| Formula | Space group | Method | Result |
|---|---|---|---|
| orthorhombic beryllium tin arsenide (BeSnAs2) | Pna2_1, #33 | r²SCAN | ρ 5.19 g cm⁻³; formation energy with respect to competing phases 9 meV/atom; energy of cohesion 3.44 eV per atom |
| triclinic cesium bismuth oxide (Cs4Bi2O5) | P-1, #2 | r²SCAN+rVV10 | ρ 6.05 g cm⁻³; formation energy with respect to competing phases 37 meV/atom; energy of cohesion 3.54 eV per atom |
| tetragonal niobium telluride (NbTe4) | P4/ncc, #130 | r²SCAN+rVV10 | ρ 6.75 g cm⁻³; formation energy with respect to competing phases -28 meV/atom; energy of cohesion 3.74 eV per atom; DOS(E_F) 0.15 per eV per atom |
| monoclinic Cl2 Lu4 O10 S1 Zr3 | Pm, #6 | r²SCAN+rVV10 | ρ 7.24 g cm⁻³; formation energy with respect to competing phases 24 meV/atom; energy of cohesion 7.13 eV per atom |
| cubic titanium palladium silicide (Ti6Pd16Si7) | Fm-3m, #225 | r²SCAN | ρ 8.55 g cm⁻³; formation energy with respect to competing phases 82 meV/atom; energy of cohesion 5.04 eV per atom; DOS(E_F) 0.52 per eV per atom |
| tetragonal intermetallic Hf2RuPb2 | I4/mmm, #139 | r²SCAN | ρ 12.46 g cm⁻³; formation energy with respect to competing phases 151 meV/atom; energy of cohesion 5.17 eV per atom; DOS(E_F) 0.70 per eV per atom |
| hexagonal cesium niobium oxide (CsNb3O6) | P-62m, #189 | r²SCAN+rVV10 | ρ 4.97 g cm⁻³; formation energy with respect to competing phases 72 meV/atom; energy of cohesion 6.45 eV per atom |
| SnSbF5 | Cc | r²SCAN | ρ 4.68 g cm⁻³; formation energy with respect to competing phases 33 meV/atom; energy of cohesion 3.88 eV per atom |
| rhombohedral scandium zirconium tungsten nitride (Sc4Zr3WN8) | R-3m, #166 | r²SCAN | ρ 6.84 g cm⁻³; energy of cohesion 6.83 eV per atom; DOS(E_F) 0.28 per eV per atom |
| Ge4As2Te | R-3m | r²SCAN+D4 | ρ 6.28 g cm⁻³; formation energy with respect to competing phases 186 meV/atom; DOS(E_F) 0.22 per eV per atom |
| monoclinic Bi10 O1 Pb1 Se8 Y1 | Cm, #8 | r²SCAN+rVV10 | ρ 8.06 g cm⁻³; formation energy with respect to competing phases 101 meV/atom; energy of cohesion 3.32 eV per atom; DOS(E_F) 0.15 per eV per atom |
| monoclinic Ag2 As2 Ba5 S1 | C2/m, #12 | r²SCAN+rVV10 | ρ 4.86 g cm⁻³; formation energy with respect to competing phases 170 meV/atom; energy of cohesion 3.76 eV per atom |